At the r²SCAN level, Ca₃Ga₃Ge₂Zn in P-62m shows a reflectivity at 450 nm of 60 %, a reflectivity at 550 nm of 65 %, a reflectivity at 633 nm of 63 % and a reflectivity at 650 nm of 62 %.
At the r²SCAN level, O₂Sb₂Sc₃ in C2/m shows a reflectivity at 450 nm of 42 %, a reflectivity at 550 nm of 39 %, a reflectivity at 633 nm of 40 % and a reflectivity at 650 nm of 40 %.
According to r²SCAN, N₅Sc₆ in C2/m has a reflectivity at 450 nm of 23 %, a reflectivity at 550 nm of 21 %, a reflectivity at 633 nm of 23 % and a reflectivity at 650 nm of 24 %.
According to r²SCAN, BaIrGa4 in Pmma has a reflectivity at 450 nm of 49 %, a reflectivity at 550 nm of 52 %, a reflectivity at 633 nm of 49 % and a reflectivity at 650 nm of 49 %.
At the r²SCAN level, LaRh₂Zr in P4/mmm shows a reflectivity at 450 nm of 41 %, a reflectivity at 550 nm of 51 %, a reflectivity at 633 nm of 55 % and a reflectivity at 650 nm of 56 %.
According to r²SCAN, InS₂Ta in P-6m2 has a reflectivity at 450 nm of 32 %, a reflectivity at 550 nm of 35 %, a reflectivity at 633 nm of 40 % and a reflectivity at 650 nm of 37 %.
At the r²SCAN level, HfTi5N5 in C2/m shows a reflectivity at 450 nm of 57 %, a reflectivity at 550 nm of 64 %, a reflectivity at 633 nm of 66 % and a reflectivity at 650 nm of 66 %.
According to r2SCAN+rVV10, In3SbS2 in Pmn21 has a reflectivity at 450 nm of 43 %, a reflectivity at 550 nm of 45 %, a reflectivity at 633 nm of 42 % and a reflectivity at 650 nm of 42 %.
According to r²SCAN, AgIn₂Pt₉ in P4/mmm has a reflectivity at 450 nm of 59 %, a reflectivity at 550 nm of 66 %, a reflectivity at 633 nm of 67 % and a reflectivity at 650 nm of 66 %.
At the r2SCAN+rVV10 level, Bi₃S₄ in R-3m shows a reflectivity at 450 nm of 50 %, a reflectivity at 550 nm of 40 %, a reflectivity at 633 nm of 33 % and a reflectivity at 650 nm of 31 %.
At the r2SCAN+rVV10 level, 1T-CNb₂S₂ in P-3m1 shows a reflectivity at 450 nm of 39 %, a reflectivity at 550 nm of 35 %, a reflectivity at 633 nm of 30 % and a reflectivity at 650 nm of 30 %.
According to r²SCAN, CMn₃Sn in Pm-3m has a reflectivity at 450 nm of 47 %, a reflectivity at 550 nm of 48 %, a reflectivity at 633 nm of 49 % and a reflectivity at 650 nm of 48 %.
According to r²SCAN, Ag₂Au₆Pt in C2/m has a reflectivity at 450 nm of 52 %, a reflectivity at 550 nm of 62 %, a reflectivity at 633 nm of 69 % and a reflectivity at 650 nm of 70 %.
At the r²SCAN level, ordered CaZn₂Sn₀.₅Ge₁.₅ in P-4m2 shows a reflectivity at 450 nm of 57 %, a reflectivity at 550 nm of 50 %, a reflectivity at 633 nm of 50 % and a reflectivity at 650 nm of 50 %.
At the r²SCAN level, AuC₃Sc₄ in P6₃/mmc shows a reflectivity at 450 nm of 51 %, a reflectivity at 550 nm of 63 %, a reflectivity at 633 nm of 61 % and a reflectivity at 650 nm of 60 %.
At the r²SCAN level, Ag7Zn2Al2 in Imm2 shows a reflectivity at 450 nm of 63 %, a reflectivity at 550 nm of 66 %, a reflectivity at 633 nm of 74 % and a reflectivity at 650 nm of 76 %.
At the r²SCAN level, LaRh2Sn in R-3m shows a reflectivity at 450 nm of 53 %, a reflectivity at 550 nm of 55 %, a reflectivity at 633 nm of 54 % and a reflectivity at 650 nm of 53 %.
According to r²SCAN, ScMgRh4In2 in P4/mmm has a reflectivity at 450 nm of 49 %, a reflectivity at 550 nm of 49 %, a reflectivity at 633 nm of 56 % and a reflectivity at 650 nm of 56 %.
At the r²SCAN level, Co₇Ru in Fm-3m shows a reflectivity at 450 nm of 59 %, a reflectivity at 550 nm of 64 %, a reflectivity at 633 nm of 64 % and a reflectivity at 650 nm of 65 %.
According to r²SCAN, Mg2CuGa2 in C2/m has a reflectivity at 450 nm of 70 %, a reflectivity at 550 nm of 59 %, a reflectivity at 633 nm of 60 % and a reflectivity at 650 nm of 61 %.
According to r²SCAN, IrPt₅Sc₄ in C2/m has a reflectivity at 450 nm of 45 %, a reflectivity at 550 nm of 53 %, a reflectivity at 633 nm of 58 % and a reflectivity at 650 nm of 58 %.
According to r²SCAN, AgAl₅Zn₆ in C2/m has a reflectivity at 450 nm of 80 %, a reflectivity at 550 nm of 78 %, a reflectivity at 633 nm of 81 % and a reflectivity at 650 nm of 83 %.
At the r²SCAN level, Ag6Al5 in P-1 shows a reflectivity at 450 nm of 69 %, a reflectivity at 550 nm of 75 %, a reflectivity at 633 nm of 76 % and a reflectivity at 650 nm of 76 %.
According to r²SCAN, Sr3Al4Si2 in C2/m has a reflectivity at 450 nm of 43 %, a reflectivity at 550 nm of 43 %, a reflectivity at 633 nm of 41 % and a reflectivity at 650 nm of 40 %.
At the r²SCAN level, BaMg3 in Fm-3m shows a reflectivity at 450 nm of 65 %, a reflectivity at 550 nm of 61 %, a reflectivity at 633 nm of 60 % and a reflectivity at 650 nm of 59 %.
At the r²SCAN level, AlIrRuSc in F-43m shows a reflectivity at 450 nm of 31 %, a reflectivity at 550 nm of 50 %, a reflectivity at 633 nm of 46 % and a reflectivity at 650 nm of 43 %.
According to r²SCAN, B₃GeTa₄ in P6₃/mmc has a reflectivity at 450 nm of 47 %, a reflectivity at 550 nm of 47 %, a reflectivity at 633 nm of 49 % and a reflectivity at 650 nm of 50 %.
According to r²SCAN, As₄Hf₃Ni₇ in C2/m has a reflectivity at 450 nm of 46 %, a reflectivity at 550 nm of 48 %, a reflectivity at 633 nm of 51 % and a reflectivity at 650 nm of 52 %.
According to r²SCAN, AgAu₅Cu₄ in P4/mmm has a reflectivity at 450 nm of 51 %, a reflectivity at 550 nm of 63 %, a reflectivity at 633 nm of 74 % and a reflectivity at 650 nm of 78 %.
According to r²SCAN, LaNiCuAl in R3m has a reflectivity at 450 nm of 48 %, a reflectivity at 550 nm of 52 %, a reflectivity at 633 nm of 60 % and a reflectivity at 650 nm of 61 %.
According to r²SCAN, AsNiY in P-6m2 has a reflectivity at 450 nm of 25 %, a reflectivity at 550 nm of 40 %, a reflectivity at 633 nm of 53 % and a reflectivity at 650 nm of 54 %.
At the r²SCAN level, LaAg2Zn3 in Cmcm shows a reflectivity at 450 nm of 57 %, a reflectivity at 550 nm of 66 %, a reflectivity at 633 nm of 64 % and a reflectivity at 650 nm of 63 %.